DFT results

1. Al6VY(100) surface (I4mm, No. 107), 4.0 Å film: PBEsol mean distance to the nearest neighbour 2.685 Å, distance between the film's outermost nuclei 3.371 Å, shortest distance between two atoms 2.573 Å
2. In4TeSe2S (Cm): PBE+D3(BJ) formation energy -0.4 eV per atom